Computed values

Q: What does PET-MAD-S 1.6+D3(BJ) (machine-learned potential) give for ordered GaTe0.5Se0.5 in P6_3mc, no. 186?
A: The formation enthalpy is -0.5 eV per atom.

Task: estimate the DFT (PBEsol) result for W3Ge4 in I4/mmm, no. 139.
Answer: formation enthalpy 0.0 eV per atom

Task: estimate the r2SCAN meta-GGA result for MgScNO in Pbcm, no. 57.
Answer: formation enthalpy -2.5 eV per atom

Task: estimate the MACE-MPA-0 (machine-learned potential) result for Sc4IrCo in P4/mmm.
Answer: formation enthalpy -0.5 eV per atom

Task: estimate the PET-OMat-S+D3(BJ) (machine-learned potential) result for PbBeZn2S4 in P3m1.
Answer: formation enthalpy -0.7 eV per atom

Q: What does DFT (PBEsol) give for HfV2Ta6C6 in Immm?
A: The formation enthalpy is -0.6 eV per atom.

Q: What does SOGGA give for C6GeSi5 in P3m1?
A: The formation enthalpy is 0.4 eV per atom.

Q: What does r2SCAN meta-GGA give for Al2Si2O7 in P2_1/c, no. 14?
A: The formation enthalpy is -3.2 eV per atom.
Experiment gives Al2Si2O7 (phase not stated) a formation enthalpy of -767.5 kcal/mol (298 K).

Q: What does RPA@r²SCAN give for MnNiS2 in P-4m2 (remark: doubtful: a missing or small moment may come from starting with too little spin, or none)?
A: The formation enthalpy is -0.5 eV per atom.

Q: What does HSE06 hybrid DFT give for Ga2Al4As3N3 in P3m1, no. 156 (remark: doubtful: it includes the strain energy of another functional's geometry)?
A: The formation enthalpy is -0.5 eV per atom.

Task: estimate the optB88-vdW result for RuAl2 in Pnma.
Answer: formation enthalpy -0.6 eV per atom

Task: estimate the DFT (PBEsol) result for FeNiCo16 in C2/m, no. 12.
Answer: formation enthalpy 0.0 eV per atom